With r²SCAN+rVV10, we obtain for the reaction C2H4(g) → C2H4* (addition to dangling bonds; one C atom bonds to each site) at two top atoms that face each other across a trough (bare C and bare C) on otherwise H-covered diamond(110) (1.07 nm² cell) a length of the new C-C bond in the product (shorter of two) of 1.56 Å and a length of the new C-C bond in the product (longer of two) of 1.56 Å.